DFT results

InSeS (space group P21/c, #14)
functional: DFT-r2SCAN
calculated Eg (direct): 1.923 eV